First-principles data

Crystal	Case	Functional	Remark	Energy of the activated complex (ref. charge-neutral passivated site alone and free HCl) [eV]
As_2O≡Ga• centre near the interface of Al$_2$O$_3$ on cation-terminated In$_{0.5}$Ga$_{0.5}$As(001)	0.5 Å into the In0.5Ga0.5As from interface 1, the upper cation-terminated (001) face of In0.5Ga0.5As against Al2O3, total charge 0, reaction: among the atoms of Ga-H + HCl, a step that breaks Cl-H and forms In-Cl, Al-O and H-H	r2SCAN+rVV10	one path at one site in one model; a more direct path may be much lower; the H2 is bound to the site; not checked against measurements	-0.34